DFT results

crystal; space group; system; functional; remark; result
TaZr2N3; Immm; in the unit cell of Zr2VN3; r2SCAN-L; -; electronic DOS in a window of about ±0.2 eV centered on the Fermi energy 0.360 states/eV per atom
Ti2WS5Te; P3m1; -; PBEsol; -; "electronic DOS in a window of about ±0.2 eV centered on the Fermi energy 0.626 states/eV per atom; highest spin moment of any atom 0.000 μB"
AlCu7; P-6m2; -; LDA; doubtful; electronic DOS in a window of about ±0.2 eV centered on the Fermi energy 0.231 states/eV per atom
Co3Fe2Mn; P4/mmm; (110) biaxial strain, ε = -2.4%; PBEsol+SOC; -; "electronic DOS in a window of about ±0.2 eV centered on the Fermi energy 0.539 states/eV per atom; highest spin moment of any atom 3.056 μB; highest atom-resolved orbital moment mL in absolute value 0.069 μB"